Calculated properties

Crystal  Symmetry  Case  Method  Result
CsS2Tb  #166  -  r²SCAN+rVV10  average on-site force constant of Cs 37 N/m; average on-site force constant of Tb 132 N/m; average on-site force constant of S 93 N/m
Hg4Pt  #229  free holes  HSE06 with spin–orbit coupling  maximum power factor divided by relaxation time at 300 K 5.0 ×10¹⁰ W/(m K² s); maximum power factor divided by relaxation time at 600 K 17 ×10¹⁰ W/(m K² s); maximum power factor divided by relaxation time at 900 K 29 ×10¹⁰ W/(m K² s)
CsIO3  R3m  -  DFT (r2SCAN)  maximum phonon wavenumber 806 cm⁻¹; ω_LO,max at Γ 806 cm⁻¹; first moment of the normalized phonon density of states 273 cm⁻¹; Debye temperature from the mean phonon frequency 524 K; largest phonon band gap 362 cm⁻¹; vibrational energy at 0 K 50.8 meV/atom
sinhalite (AlBMgO4)  -  free holes  HSE06 with spin–orbit coupling  maximum power factor divided by relaxation time at 300 K 17 ×10¹⁰ W/(m K² s); maximum power factor divided by relaxation time at 600 K 27 ×10¹⁰ W/(m K² s); maximum power factor divided by relaxation time at 900 K 30 ×10¹⁰ W/(m K² s)